Formula, System, Method, Remark, Result
B-substituted Cu(100) (one host atom replaced in the top layer), -, rev-vdW-DF2, this method missed its lab check on pure metals, "B-on-Cu defect formation energy E_f (chemical potentials: gas-phase BH3 − 3/2 H2 for B, elemental solid for Cu) 0.16 eV; energy of segregation from the corresponding site 5.4 Å deep to this site (negative if favorable) -0.57 eV"
a-SiO2 functionalized with OH at 4.1 groups/nm², "C atom (in a molecule with no bond to the surface; bonded to 2 H and 2 C; one of 2 alike) of intact adsorbed 3-hexyne, coverage 0.69 per nm²", HSE06 ΔSCF on r2SCAN+rVV10 geometries, "not checked against measurements; one small patch, and a learned potential made the glass; the surface is metastable, as it has a lower form", core-level C 1s binding-energy shift (relative to C bonded to 2 H and 2 C in gaseous hexyne) -0.14 eV
Ne + Sr system (two neutral atoms in free space), "lowest electronic state found, relative to the separate atoms", scalar-relativistic PBE0, not checked against measurements, E_int at R = 0.2 Å 7316.1 eV; E_int at R = 0.25 Å 4607.9 eV; E_int at R = 0.3 Å 3021.6 eV; E_int at R = 0.35 Å 2058.5 eV; E_int at R = 0.4 Å 1455.9 eV; E_int at R = 0.45 Å 1065.9 eV
Al(CH3)Cl(a) → Al(CH3)(a) + Cl(a) on the Al-terminated (001) face of θ-CuAl2, -, rev-vdW-DF2, -, "TS Al···Cl distance (bond cleavage) 3.12 Å; imaginary frequency of the transition state (magnitude, rigid slab) 62 1/cm; ΔE_ZPE‡ for the forward reaction -0.02 eV"